Q: What does PBEsol ΔSCF on r2SCAN+rVV10 geometries give for a surface Ti atom (bonded to 5 N, and to C of the adsorbate; 0.2 Å above the adsorbate-free surface's top heavy atom) beside the adsorbed product of the step InMe3 → InMe2* + Me* on bare TiN(100) (coverage 0.86 per nm²) (remark: its lab check passed, but had no case like this; the product may have lower forms)?
A: The binding energy offset of the titanium 2p3/2 photoemission peak from the substrate's own peak is 0.28 eV.